compound, symmetry, case, method, remark, ω_max(Γ) [cm^-1]
ScAl4P5 (scandium aluminum phosphide), "I-4, #82", -, PBEsol, without LO-TO splitting, 418
Hf2SnS6 (hafnium tin sulfide), "P-3m1, #164", under 1.5 GPa pressure, PET-MAD-S 1.6+D3(BJ) (machine-learned potential), without LO-TO splitting, 374
Al2TeSe4, I4/m, -, SOGGA, without LO-TO splitting, 403
LaRu2As2 (lanthanum ruthenium arsenide), "I4/mmm, #139", -, PET-OMAD-S (machine-learned potential), without LO-TO splitting, 269
HgZnS2 (mercury zinc sulfide), "Pna21, #33", -, Stillinger-Weber (force field), without LO-TO splitting, 443
AuAlTe2 (gold aluminum telluride), "I-42d, #122", -, optB86b-vdW, without LO-TO splitting, 304
intermetallic BaSrCd2Zn2, "P-3m1, #164", -, PBEsol, without LO-TO splitting, 139
CsK2I3 (cesium potassium iodide), "P-3m1, #164", -, PBEsol, without LO-TO splitting, 123
ScO2 (scandium oxide), "P-1, #2", -, PBEsol, without LO-TO splitting, 1038
D019 Fe3Sn, "P63/mmc, #194", "+1% [1-100] uniaxial strain, lateral dimensions fixed", PET-OMat-S (machine-learned potential), without LO-TO splitting, 261
CuAl, P6/mmm, -, r2SCAN, without LO-TO splitting, 358
Mg3Zn4S5Se2, "R3m, #160", -, SevenNet-0+D3(BJ) (machine-learned potential), without LO-TO splitting, 360
SnTe, Pnma, -, PBEsol, without LO-TO splitting, 136
RbY2InS4 (rubidium yttrium indium sulfide), "P-6m2, #187", -, LDA, without LO-TO splitting, 315
hexagonal Sc3In, "P63/mmc, #194", -, HSE06, without LO-TO splitting, 246
TiPt2Se5Te, "Cm, #8", -, rVV10, without LO-TO splitting, 285